Q: What does DFT (r2SCAN) give for K3CaMgSbO6 [C2]?
A: The formation energy is -2.18 eV per atom.